We ran harmonic transition-state theory on optB88-vdW//rev-vdW-DF2 on the reaction HfCp(NH)Cl3* → Hf(HCl)CpNCl2* on Hf/N-terminated HfN(100) (remark: the same calculation in rev-vdW-DF2 missed its lab check on barriers; probably too high; no saddle, and the path may rise further) and found that its base-10 logarithm of the forward reaction rate constant in s⁻¹ at 200 °C is -17.3, its base-10 logarithm of the forward reaction rate constant in s⁻¹ at 300 °C is -11.6 and its base-10 logarithm of the forward reaction rate constant in s⁻¹ at 400 °C is -7.6.